First-principles data

Si dangling bond (two O neighbors and one Si neighbor) near the interface between SiO₂ and Si₀.₇₅Ge₀.₂₅(110) pseudomorphically strained to Si, 1.4 Å into the amorphous SiO2 from interface 1, total charge +1, reaction: Si-H + H in a bond of the channel → bare Si + H2 | r²SCAN + harmonic transition-state theory (remark: one path at one site in one model; only H's modes are counted; no tunnelling; the same calculation in HSE06 missed its lab check) | kf,H/kf,D at 125 °C 3.2 | kf,H/kf,D at 400 °C 2.1 | KIE (kH/kD) of the reverse reaction at 125 °C 3.5 | KIE (kH/kD) of the reverse reaction at 400 °C 2.5
Si dangling bond backed by two C and one N near the nitrided SiO₂/4H-SiC(11-20) interface, 0.6 Å into the 4H-SiC from interface 1, total charge 0, reaction: Si-H + NH3 → Si-NH2 + H2 | r²SCAN + harmonic transition-state theory (remark: one path at one site in one model; only H's modes are counted, with one too many at the saddle; no tunnelling; not checked against measurements) | kf,H/kf,D at 125 °C 2.3 | kf,H/kf,D at 400 °C 1.5 | KIE (kH/kD) of the reverse reaction at 125 °C 0.9 | KIE (kH/kD) of the reverse reaction at 400 °C 1.0
V_N near the Al₂O₃/GaN(0001) interface, 4.1 Å into the GaN from interface 1, the Ga face, (0001), of GaN against Al2O3, total charge +2, reaction: H in the N vacancy → the vacancy + H on a nearby anion | r²SCAN + harmonic transition-state theory (remark: one path at one site in one model; only H's modes are counted; no tunnelling; not checked against measurements) | kf,H/kf,D at 125 °C 1.2 | kf,H/kf,D at 400 °C 1.3
O vacancy near the amorphous Al₂O₃/amorphous InGaZn₄O₇ interface, 0.1 Å into the amorphous Al2O3 from interface 1, total charge +1, reaction: H in the O vacancy → the vacancy + H on a nearby anion | r²SCAN + harmonic transition-state theory (remark: one path at one site in one model; only H's modes are counted; no tunnelling; not checked against measurements) | kf,H/kf,D at 125 °C 1.6 | kf,H/kf,D at 400 °C 1.5 | KIE (kH/kD) of the reverse reaction at 125 °C 4.9 | KIE (kH/kD) of the reverse reaction at 400 °C 2.7
a regular O atom near the interface of amorphous SiO2 on β-Ga2O3(-201), 0.4 Å into the amorphous SiO2 from interface 2, total charge +1, reaction: O-H → H on another O, sought towards the channel's middle | r²SCAN + harmonic transition-state theory (remark: one path at one site in one model; only H's modes are counted; no tunnelling; not checked against measurements) | kf,H/kf,D at 125 °C 3.6 | kf,H/kf,D at 400 °C 2.4 | KIE (kH/kD) of the reverse reaction at 125 °C 3.7 | KIE (kH/kD) of the reverse reaction at 400 °C 2.4
an O vacancy near the interface of amorphous Al2O3 on β-Ga2O3(-201), 6.0 Å into the β-Ga2O3 from interface 1, total charge +1, reaction: H in the O vacancy → the vacancy + H on a nearby anion | r²SCAN + harmonic transition-state theory (remark: one path at one site in one model; only H's modes are counted; no tunnelling; not checked against measurements) | kf,H/kf,D at 125 °C 1.7 | kf,H/kf,D at 400 °C 1.5 | KIE (kH/kD) of the reverse reaction at 125 °C 4.6 | KIE (kH/kD) of the reverse reaction at 400 °C 2.6
N vacancy close to the Si(001)/Si₃N₄ interface, 3.7 Å into the amorphous Si3N4 from interface 1, total charge +1, reaction: the N vacancy + H2 → 2 H on its cations | r²SCAN + harmonic transition-state theory (remark: one path at one site in one model; a route with other bond changes is lower; only H's modes are counted; no tunnelling; not checked against measurements) | kf,H/kf,D at 125 °C 1.5 | kf,H/kf,D at 400 °C 1.6 | KIE (kH/kD) of the reverse reaction at 125 °C 1.8 | KIE (kH/kD) of the reverse reaction at 400 °C 1.5
O vacancy near the interfaces of HfO₂ over SiO₂ on Si(001), 0.3 Å into the Si from interface 1, the upper (001) face of Si against SiO2, total charge +1, reaction: Si-H-Si → Si-Si + H on a nearby anion | r²SCAN + harmonic transition-state theory (remark: one path at one site in one model; only H's modes are counted; no tunnelling; not checked against measurements) | kf,H/kf,D at 125 °C 1.6 | kf,H/kf,D at 400 °C 1.5
O vacancy near the amorphous Al₂O₃/amorphous InGa₃Zn₂O₈ interface, 1.7 Å into the amorphous InGa3Zn2O8 from interface 2, total charge +2, reaction: H in the O vacancy + H on a nearby anion → the vacancy + H2 | r²SCAN + harmonic transition-state theory (remark: one path at one site in one model; may include a change elsewhere in the stack; the reactants have a lower arrangement; only H's modes are counted, with one too many at the saddle; no tunnelling; not checked against measurements) | kf,H/kf,D at 125 °C 1.0 | kf,H/kf,D at 400 °C 1.0
near-interface Si dangling bond with three O neighbours in SiO₂/Si(001) (model 2), 2.6 Å into the amorphous SiO2 from interface 1, total charge 0, reaction: Si• + H2O → Si-OH + H | r²SCAN + harmonic transition-state theory (remark: one path at one site in one model; only H's modes are counted; no tunnelling; not checked against measurements) | kf,H/kf,D at 125 °C 5.2 | kf,H/kf,D at 400 °C 2.8 | KIE (kH/kD) of the reverse reaction at 125 °C 0.8 | KIE (kH/kD) of the reverse reaction at 400 °C 1.1
O vacancy near the amorphous-Al₂O₃/bixbyite-In₂O₃(001) interface, 0.0 Å into the amorphous Al2O3 from interface 2, total charge 0, reaction: the O vacancy + H2 → 2 H on its cations | r²SCAN + harmonic transition-state theory (remark: one path at one site in one model; only H's modes are counted; no tunnelling; not checked against measurements) | kf,H/kf,D at 125 °C 4.0 | kf,H/kf,D at 400 °C 2.6 | KIE (kH/kD) of the reverse reaction at 125 °C 2.2 | KIE (kH/kD) of the reverse reaction at 400 °C 1.7
an O vacancy near the interface of amorphous SiO2 on amorphous InGaZnO4 (model 2), 0.5 Å into the amorphous InGaZnO4 from interface 1, total charge +2, reaction: H in the O vacancy + H on a nearby anion → the vacancy + H2 | r²SCAN + harmonic transition-state theory (remark: one path at one site in one model; the reactants have a lower arrangement; only H's modes are counted, with one too many at the saddle; no tunnelling; not checked against measurements) | kf,H/kf,D at 125 °C 2.0 | kf,H/kf,D at 400 °C 1.3
an O vacancy near the interface of amorphous Al2O3 on amorphous InGaZnO4, 2.4 Å into the amorphous InGaZnO4 from interface 1, total charge +2, reaction: H in the O vacancy + H on a nearby anion → the vacancy + H2 | r²SCAN + harmonic transition-state theory (remark: one path at one site in one model; the reactants have a lower arrangement; only H's modes are counted, with one too many at the saddle; no tunnelling; not checked against measurements) | kf,H/kf,D at 125 °C 2.0 | kf,H/kf,D at 400 °C 1.4
near-interface N dangling bond back-bonded to three Ga for SiO₂ on polar Al₀.₂₅Ga₀.₇₅N faces, 0.9 Å into the Al0.25Ga0.75N from interface 2, the N face, (000-1), of Al0.25Ga0.75N against SiO2, total charge 0, reaction: N• + H2 → N-H + H | r²SCAN + harmonic transition-state theory (remark: one path at one site in one model; a route with other bond changes is lower; a higher saddle may be missing; only H's modes are counted; no tunnelling; not checked against measurements) | kf,H/kf,D at 125 °C 1.1 | kf,H/kf,D at 400 °C 1.3 | KIE (kH/kD) of the reverse reaction at 125 °C 0.9 | KIE (kH/kD) of the reverse reaction at 400 °C 1.1
O vacancy near the amorphous Al₂O₃/amorphous In₃GaZn₂O₈ interface, 6.6 Å into the amorphous In3GaZn2O8 from interface 2, total charge +1, reaction: H in the O vacancy → the vacancy + H on a nearby anion | r²SCAN + harmonic transition-state theory (remark: one path at one site in one model; an end point may not be fully relaxed; only H's modes are counted; no tunnelling; not checked against measurements) | kf,H/kf,D at 125 °C 2.1 | kf,H/kf,D at 400 °C 1.7
Ge dangling bond with three Ge back-bonds in the near-interface region of Ge(001) covered by SiO₂, 0.7 Å into the Ge from interface 1, total charge 0, reaction: Ge• + H2 → Ge-H + H | r²SCAN + harmonic transition-state theory (remark: one path at one site in one model; only H's modes are counted; no tunnelling; not checked against measurements) | kf,H/kf,D at 125 °C 4.5 | kf,H/kf,D at 400 °C 2.8
O vacancy near the amorphous HfO₂/amorphous SiO₂ interface, 5.4 Å into the amorphous SiO2 from interface 1, total charge +1, reaction: Si-H-Si → Si-Si + H on a nearby anion | r²SCAN + harmonic transition-state theory (remark: one path at one site in one model; only H's modes are counted; no tunnelling; not checked against measurements) | kf,H/kf,D at 125 °C 2.3 | kf,H/kf,D at 400 °C 1.7 | KIE (kH/kD) of the reverse reaction at 125 °C 3.1 | KIE (kH/kD) of the reverse reaction at 400 °C 2.0
Ge dangling bond with three Ge back-bonds in the near-interface region of Ge(001) covered by HfO₂, 0.7 Å into the Ge from interface 2, the lower (001) face of Ge against HfO2, total charge +1, reaction: Ge-H + H in a bond of the channel → bare Ge + H2 | r²SCAN + harmonic transition-state theory (remark: one path at one site in one model; an end point may not be fully relaxed; may include a change elsewhere in the stack; more than one step, with one saddle converged; the reactants have a lower arrangement; only H's modes are counted; no tunnelling; not checked against measurements) | kf,H/kf,D at 125 °C 2.3 | kf,H/kf,D at 400 °C 1.8
a Ge dangling bond (backed by two Si and one Ge) near the interface of SiO2 on relaxed Si0.5Ge0.5(001), 0.5 Å into the Si0.5Ge0.5 from interface 2, total charge 0, reaction: Ge• + H2 → Ge-H + H | r²SCAN + harmonic transition-state theory (remark: one path at one site in one model; the released atom ends up bonded, not free; more than one step, with one saddle converged; only H's modes are counted; no tunnelling; the same calculation in HSE06 missed its lab check) | kf,H/kf,D at 125 °C 3.9 | kf,H/kf,D at 400 °C 2.6
Si dangling bond with three Si back-bonds in the near-interface region of Si(001) covered by HfO₂, 0.6 Å into the Si from interface 1, the upper (001) face of Si against HfO2, total charge +1, reaction: among the atoms of Si-H + H on an anion, a step that breaks Si-H and O-H and forms Si-H and O-H | r²SCAN + harmonic transition-state theory (remark: one path at one site in one model; a more direct path may be much lower; the reactants have a lower arrangement; only H's modes are counted; no tunnelling; the same calculation in HSE06 missed its lab check) | kf,H/kf,D at 125 °C 2.8 | kf,H/kf,D at 400 °C 1.8
an O vacancy near the interface of amorphous HfO2 on amorphous InGa3Zn2O8, 2.6 Å into the amorphous InGa3Zn2O8 from interface 2, total charge 0, reaction: the O vacancy + H2 → 2 H on its cations | r²SCAN + harmonic transition-state theory (remark: one path at one site in one model; the H2 is bound to the site; only H's modes are counted; no tunnelling; not checked against measurements) | kf,H/kf,D at 125 °C 3.2 | kf,H/kf,D at 400 °C 2.3 | KIE (kH/kD) of the reverse reaction at 125 °C 1.9 | KIE (kH/kD) of the reverse reaction at 400 °C 1.6
regular In-O bond near the a-HfO₂/a-In₃GaZn₂O₈ interface, 2.3 Å into the amorphous In3GaZn2O8 from interface 1, total charge 0, reaction: In-O + H2 → In-H + H-O | r²SCAN + harmonic transition-state theory (remark: one path at one site in one model; the bonds that change differ from those named; only H's modes are counted; no tunnelling; not checked against measurements) | kf,H/kf,D at 125 °C 2.1 | kf,H/kf,D at 400 °C 2.0 | KIE (kH/kD) of the reverse reaction at 125 °C 2.9 | KIE (kH/kD) of the reverse reaction at 400 °C 2.1
near-interface N dangling bond back-bonded to three Ga for SiO₂ on polar GaN faces, 0.8 Å into the GaN from interface 2, the N face, (000-1), of GaN against SiO2, total charge 0, reaction: N• + H2 → N-H + H | r²SCAN + harmonic transition-state theory (remark: one path at one site in one model; a higher saddle may be missing; only H's modes are counted; no tunnelling; not checked against measurements) | kf,H/kf,D at 125 °C 1.1 | kf,H/kf,D at 400 °C 1.3 | KIE (kH/kD) of the reverse reaction at 125 °C 1.0 | KIE (kH/kD) of the reverse reaction at 400 °C 1.1
Ge dangling-bond defect of the Ge_2O≡Ge type near the interface of Al₂O₃ on Ge(001), 0.9 Å into the Ge from interface 1, the upper (001) face of Ge against Al2O3, total charge +1, reaction: Ge-H + H in a bond of the channel → bare Ge + H2 | r²SCAN + harmonic transition-state theory (remark: one path at one site in one model; only H's modes are counted; no tunnelling; not checked against measurements) | kf,H/kf,D at 125 °C 2.5 | kf,H/kf,D at 400 °C 1.8